{"compound": "CaSn₂S₅", "space_group": "Pmmn", "system": "neutral vacancy on the Ca sublattice, 32 atoms per supercell", "method": "optB86b-vdW", "total spin moment ms of the cell [μB]": 1.998, "highest spin moment of any atom [μB]": 0.283}
{"compound": "MgIrPtZn", "space_group": "F4̄3m", "system": "Ag substituting for Pt, 1 in every 8 substituted", "method": "r²SCAN", "length of lattice vector a [Å]": 6.124, "average distance from the dopant site to its 8 nearest neighbors [Å]": 2.680, "lattice volume change on a per-atom basis [%]": 0.585}
{"compound": "(112̄0)-oriented TaW₂MoN₄ surface", "space_group": "P6̄m2", "system": "slab thickness = 5.7 Å", "method": "AM05", "average DOS within approximately ±0.2 eV of the Fermi level [states/eV per atom]": 0.493}
{"compound": "SrMg₆Al₂", "space_group": "P4/mmm", "method": "HSE06", "calculated E_gap [eV]": 0.00}
{"compound": "TaS₂ (tantalum disulfide)", "space_group": "R3̄m", "method": "r2SCAN+rVV10+SOC", "average DOS within approximately ±0.4 eV of the Fermi level [states/eV per atom]": 0.464}
{"compound": "PtNiAgAl₃", "space_group": "P3m1", "system": "neutral Ag self-interstitial, 24 atoms per supercell", "method": "vdW-DF3-opt1", "remark": "doubtful: a label or description may not fit the structure that was computed", "average DOS within approximately ±0.4 eV of the Fermi level [states/eV per atom]": 0.357}
{"compound": "LaIr₆Sn₄", "space_group": "P6̄m2", "system": "neutral Ar interstitial defect, 33 atoms per supercell", "method": "PBEsol", "average DOS within approximately ±0.4 eV of the Fermi level [states/eV per atom]": 0.506}
{"compound": "K2Li2HfSe4", "space_group": "C2/m", "system": "(010) surface, 4.0 Å film", "method": "PBEsol", "ionization potential (IP) [eV]": 4.79}
{"compound": "Y₄SiSbTe₂", "space_group": "P2/m", "method": "HSE06", "average DOS within approximately ±0.4 eV of the Fermi level [states/eV per atom]": 0.256}
{"compound": "TaMn₂Ge", "space_group": "P4/mmm", "method": "PBEsol", "elastic stiffness c13 [GPa]": 173.9, "elastic stiffness c33 [GPa]": 368.2, "elastic stiffness c44 [GPa]": 127.7, "highest spin moment of any atom [μB]": 0.552, "Hill-averaged Poisson ratio": 0.292}
{"compound": "CuSbSe", "space_group": "Pnma", "system": "(010) surface, 10.2 Å film", "method": "MACE-MPA-0 (machine-learned potential)", "surface energy σ [J/m^2]": 0.27}
{"compound": "(100)-oriented CoTi₂S₄ surface", "space_group": "C2/m", "system": "slab thickness = 16.4 Å", "method": "HSE06", "calculated E_gap [eV]": 0.00}